LAK on r2SCAN geometries predicts that an O atom (bonded to 1 In, 1 Ga and 1 Zn; to 2 Ga and 1 Zn without the defect; 3.05 Å from the defect) at an O vacancy holding one H (charge -1; as H on metal; the missing O was bonded to 1 In, 2 Ga and 1 Zn; nearest metals Ga at 1.8 Å, Ga at 2.1 Å, In at 2.3 Å, Zn at 2.4 Å and In at 3.7 Å) in amorphous-phase InGaZnO4 (remark: such values missed their lab check; a learned potential made the glass; metals trap two of the electrons, and in HSE06 such forms are almost never as stable as charge +1) has a quadrupole coupling C_Q of ¹⁷O of -4.64 MHz.